Ba4SiGeO8 (Pmn21, #31)
functional: DFT (PBEsol)
volume: 16 Å³ per atom

BeSiBi2 (I-42d)
functional: HISS+SOC
volume: 27 Å³ per atom